First-principles data

Crystal & Symmetry & Case & Theory & Remark & Result \\
\hline
Al₃B₂P₃Sb₂ & R3m, No. 160 & at 4 GPa & r2SCAN+D4 & - & average DOS within approximately ±0.2 eV of the Fermi level 0.105 states/eV per atom \\
GaAl & C2/m, No. 12 & (001) in-plane biaxial strain of +3%, no out-of-plane cell relaxation & DFT (r2SCAN) & doubtful: the k-mesh, or the interpolation on it, may be too coarse & average DOS within approximately ±0.2 eV of the Fermi level 0.363 states/eV per atom \\
MoGeSi & Cmmm, No. 65 & uniaxially strained by +2.4% along [001] & DFT (r2SCAN) & doubtful & average DOS within approximately ±0.2 eV of the Fermi level 0.092 states/eV per atom \\
TiCoNiSi₆ & I4mm, No. 107 & uniaxially strained by +3% along [100] & DFT (PBE) & doubtful: the k-mesh, or the interpolation on it, may be too coarse & average DOS within approximately ±0.2 eV of the Fermi level 0.357 states/eV per atom \\
Ni₃Co₃Al₂ & P-6m2, No. 187 & cell parameters taken from Ir₃Co₃Al₂ & DFT (PBEsol) & - & average DOS within approximately ±0.2 eV of the Fermi level 1.537 states/eV per atom; spin polarization around the Fermi energy -77.13 %; maximum local spin moment 1.344 Bohr magnetons \\
cubic perovskite BaRuO3 & Pm-3m & at 4 GPa & DFT (PBEsol) & - & average DOS within approximately ±0.2 eV of the Fermi level 0.713 states/eV per atom; spin polarization around the Fermi energy 2.85 %; Voigt–Reuss–Hill shear modulus 97.12 GPa; aggregate Young's modulus Y (VRH) 250.1 GPa; C11 330.7 GPa; C12 129.1 GPa \\
CdGa₂As₂ & Cmmm, No. 65 & - & r2SCAN+D3(BJ) & doubtful & average DOS within approximately ±0.2 eV of the Fermi level 0.381 states/eV per atom \\
MnPtAgAl & F-43m & - & r2SCAN+rVV10 & - & average DOS within approximately ±0.2 eV of the Fermi level 0.354 states/eV per atom; Fermi-surface average of vF 8.574 10⁵ m/s; spin polarization around the Fermi energy -17.33 %; maximum local spin moment 4.001 Bohr magnetons \\